DFT results

r2SCAN+rVV10 run on chlorinated m-HfO2(-111) with 2.3 terminal and 6.9 bridging Cl per nm², etch step *HfCl2 + *O + HF(g) + HF(g) → *HfCl2-F + *O-H + HF(g), where F is shared with Hf (HF splitting its H-F bond over HfCl2 and O, with a second HF as the proton's relay), at a site where one Hf atom starts bonded to O at 1.98, O at 2.03, O at 2.06, O at 2.17, O at 2.31, Cl at 2.42, Cl at 2.73 Å, 1.31 nm² cell (remark: includes the strain of a crowded layer) finished: Hf-F distance of the newly formed bond in the product = 2.24 Å, O-H distance of the newly formed bond in the product = 0.98 Å